Calculations on the gas-phase reaction Si(CH3)3(NHSi(CH3)3) + HOSiH2OSiH2OH → Si(CH3)3(OSiH2OSiH2OH) + Si(CH3)3(NH2) (path: proton relay through the neighboring OH; second reactant: a molecular model of a pair of neighbouring silanols; surface modeled: silica) with r²SCAN-D4//ωB97X-D3(BJ) (remark: not checked against measurements; the direct proton transfer may be lower; part of the path wasn't followed, so the barrier may be higher) yield a H(TS) − H(separated reactants) at 298 K on the singlet (S = 0) surface of 49.1 kJ/mol. Calculations on the gas-phase silylation reaction CuCl + Si₂H₆ → Cu(SiH₃) + SiH₃Cl with CCSD(T)//ωB97X-D3(BJ) (remark: not checked against measurements; the saddle lies below the separated products; its basis overbinds saddles with such heavy atoms, so the barrier is probably too low) yield a H(TS) − H(separated reactants) at 298 K on the singlet (S = 0) surface of -30.1 kJ/mol. With PBE0-D3(BJ)//ωB97X-D3(BJ), we obtain for the gas-phase reaction HfCp2Cl2 + HOSiH2OSiH2OH → Hf(OSiH2OSiH2OH)Cp2Cl + HCl (second reactant: a molecular model of a pair of neighbouring silanols; surface modeled: silica) (remark: not checked against measurements; the saddle lies below the separated products; a proton relay through the neighboring OH wasn't searched, and can be far lower; a lower saddle may exist) a H(TS) − H(separated reactants) at 298 K on the singlet (S = 0) surface of -17.0 kJ/mol. Calculations on the gas-phase ligand exchange WH2Cp2 + Al(CH3)3 → WH(CH3)Cp2 + AlH(CH3)2 with PW6B95-D3(BJ)//ωB97X-D3(BJ) (remark: not checked against measurements) yield a H(TS) − H(separated reactants) at 298 K on the singlet (S = 0) surface of 134.5 kJ/mol. Calculations on vapor-phase N₂H₄ addition to MoO₂Cl₂ producing MoO(NH₂NH)(OH)Cl₂ with ωB97M-V//ωB97X-D3(BJ) (remark: not checked against measurements) yield a H(TS) − H(separated reactants) at 298 K on the singlet (S = 0) surface of 62.4 kJ/mol. With ωB97M-V, we obtain for the gas-phase reaction BMe2(nPr) → BHMe2 + propene (remark: this method missed its lab check) a one-step enthalpy of the transition state relative to the reactants at 298 K of 130.8 kJ/mol, a one-step activation free energy at 298 K and 1 bar of 139 kJ/mol, a one-step activation free energy at 500 K and 1 bar of 143 kJ/mol, a one-step activation free energy at 700 K and 1 bar of 147 kJ/mol and an activation entropy ΔS‡ at T = 298 K and p = 1 bar for a single step of -28 J/(mol K). With r²SCAN-D4//PBE0-D3(BJ), we obtain for the gas-phase reaction MoO2HI → MoO2 + HI (remark: not checked against measurements; the saddle lies below the separated products; the products need a change of spin) a one-step enthalpy of the transition state relative to the reactants at 298 K of 256.3 kJ/mol. With ωB97M(2)//PBE0-D3(BJ), we obtain for the gas-phase reaction Si(CH3)3(OCH(CH2N(CH3)2)(CH3)) → CH3N(CH3)CH2CHCH2 + Si(CH3)3(OH) (remark: the same calculation in ωB97M-V missed its lab check on main-group barriers) an Eyring activation enthalpy at 298 K (single step) of 262.5 kJ/mol. Calculations on the gas-phase reaction Ir(EtCp)(cod) + HF → IrF(cod) + EtCpH (cod: 1,5-cyclooctadiene) with CCSD(T)//PBE0-D3(BJ) (remark: not checked against measurements; the saddle lies below the separated products; the barrier from the reactants' complex may be much higher) yield a HTS − ΣH(separated reactants) at 298 K, one step of 114.0 kJ/mol. Calculations on the gas-phase reaction HfCl3(NHiPr) → HfCl3(NH2) + propene with CCSD(T)//PBE0-D3(BJ) (remark: not checked against measurements) yield a one-step enthalpy of the transition state relative to the reactants at 298 K of 295.1 kJ/mol. With CCSD(T)//PBE0-D3(BJ), we obtain for the gas-phase reaction Al(CH3)2Cp → Al(CH2)Cp + CH4 (remark: the same calculation in ωB97M-V missed its lab check on main-group barriers) an Eyring activation enthalpy at 298 K (single step) of 308.6 kJ/mol. With PBE0-D3(BJ), we obtain for the gas-phase reaction Rh(acac)(cod) + H2 → RhH(cod) + Hacac (acac: acetylacetonato, cod: 1,5-cyclooctadiene) (remark: not checked against measurements; the saddle lies below the separated products; oxidative addition wasn't searched) a HTS − ΣH(separated reactants) at 298 K, one step of 100.5 kJ/mol and a ΔS‡ (298 K, 1 bar), one step, relative to separated reactants of -99 J/(mol K). With PBE0-D3(BJ), we obtain for the gas-phase reaction Hf(NMe2)(OMe)3 → HfH(OMe)3 + MeN=CH2 (remark: not checked against measurements; the saddle lies below the separated products) a one-step enthalpy of the transition state relative to the reactants at 298 K of 179.2 kJ/mol and an activation entropy ΔS‡ at T = 298 K and p = 1 bar for a single step of -22 J/(mol K). With PW6B95-D3(BJ)//ωB97X-D3(BJ), we obtain for the gas-phase reaction Si(CH3)3(N(CH3)2) + Si(OCH3)(OSiH3)3 → Si(CH3)3(OCH3) + Si(OSiH3)3(N(CH3)2) (second reactant: a molecular model of a methoxy group; surface modeled: silica) (remark: not checked against measurements; part of the path wasn't followed, so the barrier may be higher) a H(TS) − H(separated reactants) at 298 K on the singlet (S = 0) surface of 52.8 kJ/mol. Calculations on the gas-phase reaction SiCl(CH3)3 + Si(OH)2(OSiH3)2 → Si(CH3)3(OSi(OH)(OSiH3)2) + HCl (second reactant: a molecular model of a geminal silanol; surface modeled: silica) with PW6B95-D3(BJ)//ωB97X-D3(BJ) (remark: not checked against measurements) yield a H(TS) − H(separated reactants) at 298 K on the singlet (S = 0) surface of 90.1 kJ/mol. Calculations on the gas-phase reaction GeH3(NiPr2) → GeH3(NHiPr) + propene with r²SCAN-D4//PBE0-D3(BJ) (remark: not checked against measurements) yield a one-step enthalpy of the transition state relative to the reactants at 298 K of 251.4 kJ/mol. Calculations on the gas-phase reaction CH3C(CH2)OH → CH3CCH + H2O with PBE0-D3(BJ) (remark: the same calculation in ωB97M-V missed its lab check on main-group barriers) yield an Eyring activation enthalpy at 298 K (single step) of 330.1 kJ/mol and a one-step entropy of activation (298 K, 1 bar) of 11 J/(mol K). Calculations on the gas-phase reaction SbF3 + NH3 → SbF2(NH2) + HF with ωB97M(2)//PBE0-D3(BJ) (remark: not checked against measurements; the saddle lies below the separated products; the barrier from the reactants' complex may be much higher) yield a HTS − ΣH(separated reactants) at 298 K, one step of 35.2 kJ/mol. With PBE0-D3(BJ)//ωB97X-D3(BJ), we obtain for the gas-phase oxidative addition Rh(CH2CHCH2)(CO)2 + HCl → RhH(CH2CHCH2)Cl(CO)2 (remark: the same calculation in ωB97M-V missed its lab check on activation energies) a H(TS) − H(separated reactants) at 298 K on the singlet (S = 0) surface of 49.6 kJ/mol. With PBE0-D3(BJ)//ωB97X-D3(BJ), we obtain for the gas-phase abstraction Al(CH3CH(CH3)O)(CH3)2 + CH3 → Al(CH3C(CH3)O)(CH3)2 + CH4 (remark: the same calculation in ωB97M-V missed its lab check on activation energies) an enthalpy of the doublet transition state relative to the separated reactants at 298 K of 13.2 kJ/mol. With r²SCAN-D4//ωB97X-D3(BJ), we obtain for the gas-phase protolysis MoCp(CO)2(NO) + CH3OH → Mo(CH3O)(CO)2(NO) + CpH (remark: the same calculation in ωB97M-V missed its lab check on activation energies; the saddle lies below the separated products) a H(TS) − H(separated reactants) at 298 K on the singlet (S = 0) surface of 99.6 kJ/mol. With ωB97M-V//PBE0-D3(BJ), we obtain for the gas-phase reaction MoHF5 → MoF4 + HF (remark: not checked against measurements; the products need a change of spin) a one-step enthalpy of the transition state relative to the reactants at 298 K of 62.7 kJ/mol, a one-step activation free energy at 298 K and 1 bar of 60 kJ/mol, a one-step activation free energy at 500 K and 1 bar of 59 kJ/mol and a one-step activation free energy at 700 K and 1 bar of 58 kJ/mol. Calculations on the gas-phase conversion of SiH₂Cl₂ to SiHCl₂NHN(CH₃)₂ via protonolysis by (CH₃)₂NNH₂ with release of H₂ with PW6B95-D3(BJ)//ωB97X-D3(BJ) (remark: the same calculation in ωB97M-V missed its lab check on activation energies) yield a H(TS) − H(separated reactants) at 298 K on the singlet (S = 0) surface of 136.2 kJ/mol. Calculations on the gas-phase reaction TiHCl3 → TiCl2 + HCl with PBE0-D3(BJ) (remark: not checked against measurements; the saddle lies below the separated products; the products need a change of spin) yield a one-step enthalpy of the transition state relative to the reactants at 298 K of 203.6 kJ/mol and an activation entropy ΔS‡ at T = 298 K and p = 1 bar for a single step of 24 J/(mol K).